First-principles data

With r2SCAN+U, we obtain for CuCr3(PO4)4 [Pm, monoclinic] a magnetization of 0.40 T.